{"compound": "Cd3ZnSe3Te", "space_group": "P3m1", "method": "r2SCAN", "electron band mass [m_e]": 0.10}
{"compound": "PtSnSeS2", "space_group": "C2/m", "method": "LDA", "remark": "doubtful", "electron band mass [m_e]": 0.33}
{"compound": "K3RbCdAs2", "space_group": "R3m", "method": "PBEsol", "electron band mass [m_e]": 0.23}
{"compound": "Li6Au2IBr3", "space_group": "C2", "method": "r2SCAN+D4", "electron band mass [m_e]": 0.52}
{"compound": "PbLa2SnO6", "space_group": "R3", "method": "HSE06", "electron band mass [m_e]": 1.23}
{"compound": "TiAs2O6H2", "space_group": "P-3", "method": "SCAN+rVV10", "electron band mass [m_e]": 1.51}
{"compound": "SnPt3S8", "space_group": "P-3m1", "method": "HSE06+D3(BJ)", "electron band mass [m_e]": 0.61}
{"compound": "W3Te5O", "space_group": "Cm", "method": "r2SCAN+rVV10", "remark": "doubtful", "electron band mass [m_e]": 0.73}